DFT results

crystal, system, functional, remark, result
gaseous Al(SiCl3)Cl2⁻, "doublet, anion of: dichloro(trichlorosilyl)aluminium", ωB97X-D3(BJ), -, Hirshfeld charge on Al 0.08 e; Hirshfeld charge on the trichlorosilyl ligand -0.42 e; net Hirshfeld charge on each monatomic Cl ligand of the central Al -0.33 e; Hirshfeld Nα − Nβ for the Al atom 0.70; Hirshfeld spin population on the trichlorosilyl ligand 0.16; Hirshfeld spin population on each terminal Cl atom bonded to the central Al 0.07
"surface reaction SiI3CH2CHCH2_ads → SiI2CH2CHCH2_ads + I_ads on CoSi(100), Co/Si termination", -, harmonic transition-state theory on RPBE//rev-vdW-DF2, a pose with a barely broken bond is lower, "lg(k_rev/s⁻¹) at 300 °C, site-normalised, unit coverages -2.7"
gaseous IrF2(NH2), name: amidodifluoroiridium, CCSD(T)//ωB97X-D3(BJ), not checked against measurements, ionisation energy (vertical) 9.13 eV; IP_ad 9.03 eV; E(neutral) − E(anion) with both at the neutral equilibrium geometry 0.90 eV; AEA 2.03 eV; anion VDE 2.66 eV
"layered hexagonal phase of AlN containing magnesium at 4.17% and titanium at 4.17% of the cation sites, constrained to stay flat", "stress-free, one quasi-random Al44Mg2Ti2N48 cell", HSE06 on r2SCAN+rVV10 geometries, not checked against measurements, "ΔEv relative to wurtzite (anion alignment) 1.05 eV; lowest unoccupied level relative to that of the wurtzite phase, aligned at the anions -0.25 eV"
WCl5 adsorbed on W(110), -, r2SCAN+rVV10//rev-vdW-DF2, "the same calculation in rev-vdW-DF2 missed its lab check; some starts fell apart, so it may be short-lived", "adsorbate binding energy (negative = attractive) -6.14 eV; formation energy, ΔE_form, using solid W, HCl gas and H2 gas as references -6.90 eV"
aqueous [Cu(C3H10N2)(H2O)]⁺, "distorted trigonal planar, singlet, ligand bound by 2 amine N; ligand, in any protonation state: 1,3-diaminopropane", ωB97M-V/SMD//B3LYP-D4 with no outer waters, -, Wiberg bond order between copper and the ligand's amine nitrogen 0.17; Cu–OH2 Wiberg bond index 0.14
isolated Ta⁰–Os⁰ atom pair, lowest electronic state found, scalar-relativistic r2SCAN, -, HOMO energy at 0.45 Å -3.41 eV; HOMO energy at 0.5 Å -3.60 eV; HOMO energy at 0.6 Å -3.12 eV; HOMO energy at 0.7 Å -3.11 eV; HOMO energy at 0.8 Å -3.58 eV; HOMO energy at 0.9 Å -3.54 eV
"antipolar o-HfO2 (001) film (Pbca, freestanding, 6 cation layers thick)", "indexed on a 10.0 × 5.2 × 5.0 Å cell, with 2 HF taken up on each face per 52 Å² cell", r2SCAN+rVV10, not checked against measurements, "interlayer separation Δz between cation planes 1 and 2 (plane 1 at the surface, two-face average) 2.282 Å; interlayer separation Δz between cation planes 2 and 3 (plane 1 at the surface, two-face average) 2.581 Å; interlayer separation Δz between cation planes 3 and 4 (plane 1 at the surface, two-face average) 2.529 Å"
*CHNH → *HCN + *H on TaSi2(10-12) (Si-terminated), -, RPBE//rev-vdW-DF2, the surface itself rearranges, "ETS − EIS, with the adsorbed reactant as initial state 1.13 eV"
hydrolytic cleavage of the Si-Si bond of SiHF2-SiH3 in liquid water (cluster model for Si), "3 further explicit waters, in pure water, associative path", DLPNO-CCSD(T)/CBS//B3LYP-D4 plus ωB97M-V/SMD solvation, this method missed its lab check, Gibbs free energy of the reactant complex relative to the separated reactants at 25 °C 21.9 kJ/mol; free energy of TS1 with respect to the isolated reactants at 25 °C (Si–O formation with 2 H transfers) 65.1 kJ/mol; Gibbs free energy of the intermediate (adduct) relative to the separated reactants at 25 °C 38.5 kJ/mol; G(TS2) − G(separated reactants) for Si–Si breaking with 3 H transfers at 25 °C 100.3 kJ/mol; ΔG of the product complex vs. separated reactants (25 °C) -103.1 kJ/mol
amorphous In-Ga mixed oxide with a molar In-to-Ga ratio of 1:5, "In atom (bonded to 4 O; to 5 O without the defect; 3.18 Å from the defect) at an O vacancy holding two H (charge +2; as one H on metal and a hydroxyl; the missing O was bonded to 1 In and 3 Ga; nearest metals Ga at 1.9 Å, Ga at 2.2 Å, Ga at 2.3 Å, In at 2.5 Å and Ga at 3.6 Å)", DFT (r2SCAN), "such values missed their lab check, which had only other elements; a learned potential made the glass", ¹¹⁵In nuclear quadrupole coupling constant (C_Q) 156 MHz; ηQ 0.33
the gas-phase ligand exchange WOCl4 + Al(N(CH3)2)3 → WO(N(CH3)2)Cl3 + Al(N(CH3)2)2Cl, -, ωB97X-D3(BJ), -, change in entropy from reactants to products at 298 K and 1 bar 29.5 J/(mol K); ZPE correction to ΔH_rxn 1.4 kJ/mol
Si-substituted Hf0.5Zr0.5O2 with the tetragonal P42/nmc structure and an Si cation fraction of 6.25%, "clamped to the polar phase's (111) plane at +1% biaxial strain, in its own lowest orientation, one quasi-random Hf15Zr15Si2O64 cell", DFT (r2SCAN), "not checked against measurements; the tetragonal cell is distorted, and is tetragonal only on average", mean high-frequency relative permittivity 4.75
amorphous form of In2O3, "O atom (bonded to 4 In at 2.13 to 2.28 Å), defect-free, quenched sample 2", LAK on r2SCAN geometries, such values missed their lab check; a learned potential made the glass, ¹⁷O quadrupole coupling constant (C_Q) -1.51 MHz
"amorphous Si3N4, surface groups: 4.3 NH2/nm² + 4.3 NH/nm²", "tricarbonyl(trimethylenemethane)ruthenium adsorbed on a full inhibitor layer of benzenethiol (bound by PhSH + NH2* → C6H5S* + NH3; 3.4 per nm²), less one molecule per cell,, 1.16 nm² cell", HSE06-D3(BJ)//r2SCAN+rVV10, not checked against measurements; one patch of a glass that a learned potential made; the slab has a lower form, energy change on adsorption of the intact molecule (negative if bound) -0.58 eV
an extra Mo atom in amorphous SiOₓ with x = 1.5, mean over cells' lowest sites, DFT (r2SCAN), not checked against measurements; the glass is a bond-switching model; inside a band, (+/2+) charge transition level above the VBM -0.36 eV
"vacancy-compensated Cd-doped Pca2₁ Hf0.5Zr0.5O2, Cd on 6.25% of cation sites and vacancies on 3.12% of O sites", "stress-free, one quasi-random Hf15Zr15Cd2O62 cell, uniform polarization reversal through the tetragonal structure", DFT-PBEsol, not checked against measurements, "activation barrier for ferroelectric switching 44.5 meV per formula unit; reaction energy of polarization switching, E_final − E_initial, without dopant rearrangement 27.5 meV per formula unit; ferroelectric polarization Ps along c, half of the total reversal 2P_s 46.1 μC cm⁻²"
"surface reaction CH3_ads → CH2_ads + H_ads on TiN(100), N/Ti termination", -, r2SCAN+rVV10//rev-vdW-DF2, not checked against measurements, ΔrE for separately adsorbed species 1.59 eV
breakup of surface-bound Cl2 into 2 adsorbed Cl on NiSi2(111) terminated by Si, -, harmonic transition-state theory on RPBE//rev-vdW-DF2, "no saddle, as the path falls straight to the products; a reactant or product has no intact minimum", "lg(k_rev/s⁻¹) at 300 °C, site-normalised, unit coverages -17.4"
an extra Cu atom in amorphous Y2Si2O7, "charge 0, mean over cells' lowest sites", DFT (r2SCAN), this method missed its lab check; a learned potential made the glass, nearest-neighbour distance from Cu 1.98 Å
amorphous SiO2 network averaging 1/6 OH group per Si atom (model stoichiometry Si36O75H6), one He atom, rev-vdW-DF2 on r2SCAN+rVV10 geometries, not checked against measurements; the glass is a bond-switching model, "median permeation barrier over 5 cells (highest point on the lowest-barrier path through the glass, relative to the free gas) 0.27 eV; median diffusion activation energy ED (5 cells, maximum along the most favourable pathway through the glass, measured from the most stable site) 0.32 eV"
the reaction Al(N(CH3)2)I* → AlI* + N(CH3)2* on Al-terminated Al3Ti(110), -, RPBE//rev-vdW-DF2, -, "ETS − EIS, with the adsorbed reactant as initial state 0.93 eV"
clean CoSi2(111) surface with Si–Co–Si trilayer termination, "surface Co atom (bonded to 7 Si, and to B of the adsorbate; 0.6 Å below the adsorbate-free surface's top heavy atom) beside intact adsorbed BCl3, coverage 0.91 per nm²", r2SCAN ΔSCF on r2SCAN+rVV10 geometries, "its lab check passed, but had no case like this; at best metastable, as a reacted form is lower", Co 2p3/2 chemical shift referenced to the substrate's own Co 2p3/2 line 0.39 eV; Co 2p3/2 initial-state shift vs. the substrate line 0.34 eV; final-state (screening) contribution to the Co 2p3/2 binding energy shift from the substrate line 0.05 eV
atomic H adlayer on Ni/Si-terminated NiSi(111), 1.16 nm² cell, rev-vdW-DF2, -, Φ(θ = 0.9 nm⁻²) 4.91 eV; mean atoms-in-molecules (Bader) net charge per adsorbate at 0.9 per square nanometre -0.62 e; Φ(θ = 2.6 nm⁻²) 4.91 eV; mean atoms-in-molecules (Bader) net charge per adsorbate at 2.6 per square nanometre -0.62 e; Φ(θ = 5.2 nm⁻²) 4.95 eV; mean atoms-in-molecules (Bader) net charge per adsorbate at 5.2 per square nanometre -0.63 e